Computed values

r2SCAN shifted to the HSE06 gap predicts that In₄B₆O₁₅ (space group R3, No. 146) has a refractive index at long wavelengths of 1.62, an electronic permittivity of 2.62, a refractive index at 589 nm of 1.64, a birefringence at long wavelengths of 0.024, a birefringence at 589 nm of 0.025 and a Abbe number of 57.
r2SCAN shifted to the HSE06 gap predicts that Pu₂Ti₂O₇ (space group C2/m, No. 12) has an onset of direct absorption at 1 per μm of 3.15 eV, a computed onset above band gap of 0.11 eV, an onset of direct absorption at 10 per μm of 3.45 eV, a direct absorption at 589 nm of 0.00 per μm and an efficiency of an ideal solar cell 0.5 μm thick by direct absorption of 3.2 %.
r2SCAN+U predicts that CeMoBO6 (space group P21/c) has a nearest neighbours (B–O) of 1.33 Å, a nearest neighbours (Mo–O) of 1.75 Å and a nearest neighbours (Ce–O) of 2.42 Å.
r2SCAN gives Ti₂V₃Co (space group R3̄m, No. 166) a width of hyperbolic range of 0.00 eV and a mean interband ε2 from 800 to 2500 nm of 64.
HSE06 predicts that ZnBeS₂ (space group R3m, No. 160) has a computed band gap of 3.89 eV.
r2SCAN+U+rVV10 predicts that KMnSbI₆ (space group P312, No. 149) has a magnetic moment of 0.00 μB/atom.
r2SCAN + SOC gives BiICl₄ (space group C2/c, No. 15) a valence spin splitting of 0.00 meV, a valence spin splitting coefficient α of 0.00 eV Å, a conduction spin splitting of 0.00 meV and a conduction spin splitting coefficient α of 0.00 eV Å.
r2SCAN gives CsPu₃F₉ (space group Amm2, No. 38) a volume of 22.2 Å³/atom.
r2SCAN+U predicts that Mg₃₀SnVO₃₂ (space group P4/mmm, No. 123) has an electron effective mass of 0.62 m_e.
r2SCAN shifted to the HSE06 gap predicts that ordered ZnSe₀.₂₅S₀.₇₅ (space group R3m, No. 160) has a refractive index at long wavelengths of 2.34, an electronic permittivity of 5.46, a refractive index at 589 nm of 2.45, a birefringence at long wavelengths of 0.002, a birefringence at 589 nm of 0.000 and an onset of direct absorption at 1 per μm of 2.85 eV.
r2SCAN+rVV10 gives P2S7 (space group P21/c) a bulk modulus of 12 GPa.
r2SCAN predicts that ordered Sn₀.₅Ge₀.₅O₂ (space group Cmmm, No. 65) has a field gradient Vzz (Sn) of -2.91 ×10²¹ V/m², a field gradient's asymmetry (Sn) of 0.51, a field gradient Vzz (Ge) of 4.19 ×10²¹ V/m², a field gradient's asymmetry (Ge) of 0.16, a quadrupole coupling size (Ge) of 19.8 MHz and a highest NQR line (Ge) of 3.30 MHz.